Calculated properties

Within CCSD(T)//ωB97X-D3(BJ), the gas-phase dissociative ionization e⁻ + TiCpF → TiCp⁺ + F + 2 e⁻ (remark: not checked against measurements) is found to have a minimum energy thermochemically required for the reaction at 0 K of 12.38 eV.